Calculated properties

Q: What does B2GP-PLYP-D3(BJ)//ωB97X-D3(BJ) give for the reaction CH2BrI(g) → CHBrI(g) + H(g) (remark: not checked against measurements)?
A: The bond strength (BDE, 0 K) is 4.03 eV.

Q: What does r2SCAN+rVV10 give for N2O on the unpassivated (10-10) face of wurtzite ZnO (molecular adsorbate, areal density 0.75 nm⁻²)?
A: The E_def,surf is 0.07 eV, the E_def(adsorbate) is 0.01 eV, the interaction term of the adsorption energy, with adsorbate and surface in their deformed geometries is -0.62 eV, the E_ads,nl (nonlocal dispersion part of the adsorption energy) is -0.15 eV, the change in zero-point vibrational energy on adsorption is 0.03 eV and the highest normal-mode wavenumber of the adsorbate in the harmonic approximation is 2373 1/cm.

Task: estimate the PBEsol on rescaled r2SCAN geometries result for a freestanding 1.33-nm-diameter nanowire oriented along the [110] direction of cubic elemental tantalum (space group Im-3m) (36 atoms per unit cell, T = 300 K, transport along the wire axis) (remark: not checked against measurements; functionals differ widely on its moments; the k-mesh may miscount a channel).
Answer: ballistic Landauer conductance 11.5 G₀, area-normalized ballistic conductance 0.648 ×10¹⁵ S/m², specific ballistic conductance (G/A) divided by its bulk value 0.362 and σ/σ_bulk in the constant relaxation time approximation with τ = τ_bulk 0.125

Q: What does PBE0-D3(BJ)/SMD//B3LYP-D4 with 12 explicit outer waters give for [Ge(HO2)2(OH)4]²⁻(aq) + H2O2(aq) ⇌ [Ge(HO2)3(OH)3]²⁻(aq) + H2O (ligand, in any protonation state: peroxide) (remark: not checked against measurements, and ωB97M-V/SMD's mean absolute error on binding constants is 1.8 log units)?
A: The decimal logarithm of the equilibrium constant K at 25 °C is -0.9.

Task: estimate the HSE result for interstitial C paired with interstitial H in diamond (carbon) (charge 0, spin 1/2, about Cs symmetry, nucleus: H with 1 C at 1.01 Å, part of the defect, 1.8 Å from the atom with the most spin).
Answer: isotropic hyperfine constant a of the ¹H nucleus 4.31 MHz, ¹H dipolar hyperfine coupling T (A∥ = a_iso + 2T) 6.11 MHz, net unpaired spin inside the atomic Voronoi polyhedron 0.002 electrons and PAW-sphere s spin population of the atom 0.001 electrons

Q: What does HSE give for Fe incorporated on the Ga sublattice in wurtzite gallium mononitride (space group P6_3mc) (charge -1, spin 2, about Cs symmetry, nucleus: Ga with 4 N at 1.92 to 1.96 Å, 3.15 Å from the atom with the most spin) (remark: the isotropic part lacks core polarization)?
A: The gallium-69 hyperfine parameter along the principal axis of weakest coupling is 8.59 MHz, the gallium-69 hyperfine parameter along the principal axis of second-strongest coupling is 9.46 MHz and the ⁶⁹Ga A-tensor eigenvalue of largest magnitude is 11.2 MHz.

Q: What does r²SCAN give for a Ga atom (bonded to 4 O; 3.51 Å from the defect) at interstitial H (charge -1; as a hydroxyl; nearest metals In at 2.6 Å, In at 2.7 Å, In at 2.9 Å, In at 2.9 Å and Ga at 3.2 Å) in amorphous In-Ga-Zn oxide (In:Ga:Zn = 3:2:1) (remark: not checked against measurements; a learned potential made the glass; it may ionize in a larger cell; metals trap two of the electrons, and in HSE06 such forms are almost never as stable as charge +1; without the cell's charged background, about 0.2 eV higher per unit of positive charge; with the core hole its sign may differ)?
A: The Ga 1s XPS binding energy shift (initial-state approximation) referenced to the mean of all Ga sites in the defect-free film is -0.27 eV and the initial-state gallium 1s core-electron binding energy minus that of the same atom without the defect is -0.10 eV.

Task: estimate the transition-state theory on r2SCAN+rVV10 result for the reaction H* + H* → H2(g) (recombinative desorption) at two bonded surface atoms (Ge-H and Ge-H) on hydrogen-covered germanium (110) surface (1.36 nm² supercell) (remark: this method missed its lab check on barriers).
Answer: log10 of k in 1/s for the activated step at a temperature of 300 °C -7.2, log10 of k in 1/s for the activated step at a temperature of 400 °C -4.0 and log10 of k in 1/s for the activated step at a temperature of 500 °C -1.7

Q: What does r2SCAN+rVV10 give for wurtzite AlN with Ca on 16.7% of the cation sites and Si on 16.7% of the cation sites ((0001) film at -1% biaxial strain, one quasi-random Al32Ca8Si8N48 cell, single domain)?
A: The clamped-ion component C33 of the elastic tensor is 444 GPa.

Q: What does ωB97M-V//r2SCAN+rVV10 give for the etch step (*N)2(*NH)SiF + H2O(g) → (*N)(*NH)SiF(OH) + *NH (H2O breaking the Si-N back bond (to *N)) on β-Si3N4(0001) with 6.0 NH2 and 6.0 NH per nm² (1.50 nm² cell) (remark: r2SCAN+rVV10 missed its lab check on barriers; a lower path may exist)?
A: The E(TS) − E(adsorbed state) is 2.69 eV, the ΔE_TS (relative to the separated reactants) is 2.27 eV and the reverse reaction barrier is 1.90 eV.

Q: What does r2SCAN+rVV10 give for ClF3 adsorbed on bare rutile TiO2(110) (coverage 0.87 per nm², intact) (remark: at best metastable, as a reacted form is lower in r2SCAN+rVV10)?
A: The E_def,surf is 0.30 eV, the E_def(adsorbate) is 0.30 eV, the interaction term of the adsorption energy, with adsorbate and surface in their deformed geometries is -1.53 eV, the E_ads,nl (nonlocal dispersion part of the adsorption energy) is -0.29 eV, the change in zero-point vibrational energy on adsorption is 0.03 eV and the highest normal-mode wavenumber of the adsorbate in the harmonic approximation is 685 1/cm.

Q: What does r2SCAN+rVV10 + harmonic transition-state theory on rescaled r2SCAN geometries and vibrations give for interstitial H (H(i)) diffusion in orthorhombic titanium monosilicide (space group Pnma) (slowest axis [001], without tunneling correction) (remark: not checked against measurements)?
A: The base-10 logarithm of the diffusivity D (m²/s) at 100 °C is -18.1, the base-10 logarithm of the diffusivity D (m²/s) at 400 °C is -12.7, the base-10 logarithm of the diffusivity D (m²/s) at 800 °C is -10.2, the diffusion activation energy Q (from the slope of the Arrhenius plot at 400 °C) is 0.89 eV and the log10 of the diffusion pre-exponential factor D_0 (m²/s) at 400 °C is -6.0.

Q: What does optB88-vdW//rev-vdW-DF2 give for the reaction MoF* → Mo* + F* on Mo(321) precovered with 5.4 F per nm² (supercell area of 1.11 nm²) (remark: the same calculation in rev-vdW-DF2 missed its lab check on clean surfaces' barriers)?
A: The ΔE_a,app (covered − clean), with gas-phase reference states is 0.92 eV.

Task: estimate the r2SCAN+rVV10 result for Pca2₁ ZrO2 with 6.25% La on cation sites and compensating vacancies on 1.56% of O sites, dopants filling adjacent cation planes perpendicular to the b axis in turn (zero stress, Zr30La2O63 supercell, homogeneous switching via Pbcm with O atoms crossing the cation planes).
Answer: saddle-point volume per cation site 33.78 Å^3 and calculated energy gap (at the transition state) 3.63 eV

Q: What does GGA-PBEsol give for cubic niobium(III) nitride (space group Fm-3m) ([110] tensile deformation with full transverse and shear relaxation) (remark: the same calculation in r2SCAN missed its lab check; in r2SCAN the structure is unstable, or nearly so, even before it's strained; earlier instabilities weren't tested)?
A: The ideal tensile strength (first maximum of the true stress) is 14.5 GPa.

Q: What does HSE06 on r2SCAN geometries give for an O atom (of a hydroxyl; neighbours Zn at 2.08 Å (which has 4 O), Zn at 2.13 Å (4 O), In at 2.17 Å (5 O); H at 0.971 Å; 0.97 Å from the defect) at interstitial H (charge -1; as a hydroxyl; nearest metals Zn at 2.5 Å, In at 2.6 Å, Zn at 2.6 Å, In at 3.0 Å and Zn at 3.0 Å) in low-density amorphous structure of InGaZnO4 at 4.75 grams per cubic centimetre (remark: such values missed their lab check; a learned potential made the glass; it may ionize in a larger cell; metals trap two of the electrons, and in HSE06 such forms are almost never as stable as charge +1)?
A: The ¹⁷O quadrupole coupling C_Q (eQV_zz/h) is -6.26 MHz and the quadrupolar asymmetry parameter η_Q is 0.59.

Task: estimate the HSE06 on r2SCAN+rVV10 geometries result for Mg/Hf co-doped zinc-blende GaN (16.7% Mg and 16.7% Hf, as fractions of cation sites) (σ = 0, single SQS configuration, Ga32Mg8Hf8N48) (remark: not checked against measurements).
Answer: VBM position with the wurtzite VBM as zero, anion-aligned -0.32 eV and lowest unoccupied level relative to that of the wurtzite phase, aligned at the anions -0.11 eV

Task: estimate the transition-state theory on HSE06-D3(BJ)//r2SCAN+rVV10 result for the reaction O-H* + ZnCl2 → O-ZnCl* + HCl (first ligand exchange) on bixbyite In2O3(111) with a bridging hydroxyl coverage of 3.4 OH/nm² (1.78 nm² supercell) (remark: r2SCAN+rVV10 missed its lab check on barriers; the products lie above the transition state).
Answer: lg(k/s⁻¹), adsorbed state → TS, at 100 °C -16.0, lg(k/s⁻¹), adsorbed state → TS, at 200 °C -9.6, lg(k/s⁻¹), adsorbed state → TS, at 300 °C -5.5 and lg(k/s⁻¹), adsorbed state → TS, at 400 °C -2.6

Q: What does HSE06 on r2SCAN geometries give for an O atom (bonded to 2 Ga and 1 Zn; 3.58 Å from the defect) at interstitial H (charge -1; as a hydroxyl; nearest metals Zn at 2.3 Å, Ga at 2.3 Å, Ga at 2.5 Å, Ga at 3.2 Å and Zn at 3.3 Å) in amorphous gallium zinc oxide with an atomic Ga:Zn ratio of 1:1 (remark: such values missed their lab check; a learned potential made the glass; it may ionize in a larger cell; metals trap two of the electrons, and in HSE06 such forms are almost never as stable as charge +1; includes a lasting rearrangement of the glass)?
A: The ¹⁷O quadrupole coupling C_Q (eQV_zz/h) is 3.62 MHz.

Q: What does transition-state theory on optB88-vdW//r2SCAN+rVV10 give for tetrakis(dimethylamido)hafnium adsorbed on a full inhibitor layer of trimethoxy(phenyl)silane (bound by SiPh(OMe)3 → SiC9H13O3* + ½ H2; 1.3 per nm²) on clean W(110) (at a gas pressure of 10 Pa, in a 1.48 nm² simulation cell) (remark: not checked against measurements; with estimated vibrations)?
A: The log10 of the equilibrium site occupancy (fraction of sites) by the intact molecule at 250 °C, neglecting reactions is -3.6.

Q: What does DD-RSH-CAM give for interstitial P in zincblende gallium(III) antimonide?
A: The nearest-neighbour distance d_NN of P (neighbour: Ga), charge +1 is 2.27 Å, the nearest-neighbour distance d_NN of P (neighbour: Ga), charge 0 is 2.27 Å and the nearest-neighbour distance d_NN of P (neighbour: Ga), charge -1 is 2.24 Å.

Task: estimate the detailed balance with unit sticking on r2SCAN+rVV10//rev-vdW-DF2 result for AlH3(N(CH3)3) adsorbed on the Cu(111) surface (remark: the same calculation in rev-vdW-DF2 missed its lab check on binding energies).
Answer: log10 of the desorption rate constant in s⁻¹ at 200 °C -3.7, log10 of the desorption rate constant in s⁻¹ at 300 °C -0.2 and log10 of the desorption rate constant in s⁻¹ at 400 °C 2.3

Task: estimate the r²SCAN result for polar orthorhombic ZrO2 (space group Pca2_1) with 3.12% of the cations replaced by Gd and 3.12% by Ta (σ = 0, single SQS configuration, Zr30GdTaO64) (remark: not checked against measurements).
Answer: B_H 200 GPa and VRH shear modulus 104 GPa

Q: What does DD-PBE0 give for F interstitial in 1:2:1 (In:Ga:Zn) amorphous In-Ga-Zn oxide (fluoride site in the -1 state, F bound to 2 Ga (1.94, 2.03 Å), E_F at the CB edge, ref. ½F2) (remark: a learned potential made the glass; not checked against measurements; one site in one model)?
A: The formation energy of the defect in the -1 charge state is -4.17 eV.